DFT results

- GaFe7 (No. 139): DFT-PBEsol (remark: without LO-TO splitting) maximum zone-center phonon frequency (no LO-TO splitting) 301 cm-1
- AlCuOSe (No. 129), at 1 GPa: TPSS N(E) within ~0.2 eV of EF 0.223 states/eV per atom
- ordered ScPdCuGa0.5Al0.25In0.25 (No. 121): DFT-PBEsol calculated Eg 0.00 eV
- V3Ge (No. 63): DFT-r2SCAN density 7.019 g/cm^3, average nearest-neighbour interatomic distance 2.519 Å, lattice parameter a 5.648 Å, lattice parameter b 8.802 Å, unit cell dimension c 4.291 Å, mean Ge-site bond distance (CN = 14) 2.801 Å
- HgCu2SiSSe3 (No. 8): optB88-vdW+U calculated Eg 0.43 eV
- Ni9Os2As (No. 123): DFT-r2SCAN N(E) within ~0.4 eV of EF 1.443 states/eV per atom
- CoIr3Ru2 (No. 38), -2% uniaxial strain along [100]: SevenNet-0 (machine-learned potential) E(ε) − E(0) 4.474 meV/atom, uniaxial stress (tension positive) -5.265 GPa
- Sr2RhZnN (P4/mmm): MS0 cell volume per atom 22.3 Å^3/atom